Computed values

Q: What does SevenNet-l3i5+D3(BJ) (machine-learned potential) give for a sheet of InGaS2 (R3m) (4 layers)?
A: The cleavage energy is 0.27 J/m2.